First-principles data

hybrid DFT (HSE06) gives Zn_Ge in rutile germanium(IV) oxide (P42/mnm, no. 136) (charge +1, spin 3/2, about C2h symmetry, nucleus: Zn with 6 O at 1.95 to 2.06 Å, part of the defect, 2.06 Å from the atom with the most spin) a ⁶⁷Zn quadrupolar coupling constant C_Q of -19.5 MHz, a quadrupole asymmetry parameter of 0.75, an atomic spin population (Voronoi partitioning) of 0.168 electrons, a net s-electron spin within the atom's projector augmented-wave sphere of -0.021 electrons, a p-orbital spin population in the atom's PAW sphere of -0.026 electrons and a d-orbital spin population in the atom's PAW sphere of 0.210 electrons.

r2SCAN on HSE06 geometries gives Zn_Ga–N_O in β-gallium sesquioxide (charge +2, spin 1, on the Ga site with 4 O at a mean 1.84 Å and the O site with 3 Ga at a mean 1.91 Å, about C1 symmetry, nucleus: Zn with 3 O at 1.85 to 1.91 Å and 1 N at 2.20 Å, part of the defect, 2.2 Å from the atom with the most spin) (remark: the ground state is unsure) a ⁶⁷Zn quadrupolar coupling constant C_Q of 53.2 MHz and an atomic spin population (Voronoi partitioning) of 0.047 electrons.

hybrid DFT (HSE06) predicts that Si_Zn–Ag_Zn in zincite (zinc monoxide) (charge +2, spin 1/2, about C1 symmetry, nucleus: Zn with 4 O at 1.94 to 2.13 Å, 3.39 Å from the atom with the most spin) has a ⁶⁷Zn quadrupolar coupling constant C_Q of 21.6 MHz, a quadrupole asymmetry parameter of 0.07, an atomic spin population (Voronoi partitioning) of 0.004 electrons, a net s-electron spin within the atom's projector augmented-wave sphere of -0.002 electrons and a d-orbital spin population in the atom's PAW sphere of 0.007 electrons.